Calculated properties

| formula | symmetry | theory | harmonic average of the effective mass of holes over crystal directions [m_0] |
|---|---|---|---|
| Ag2CdSiS3Se | Cm | DFT (r2SCAN) | 1.053 |